Simulation summary

formula  space group  system  method  result
CHfNZr(11-20) slab  P3m1  8.0 Å film  PET-MAD-S 1.6 (machine-learned potential)  surface energy 3.00 J/m²
ordered Sc0.75In0.25N(11-20) slab  R-3m  4.8 Å film  GGA-PBE  work function 3.29 eV